First-principles data

* rutile-type ZrO2 (P42/mnm): DFT-LDA E − E_fluorite 66.94 meV atom⁻¹
* anatase HfO2: MS2 E − E_fluorite -25.50 meV atom⁻¹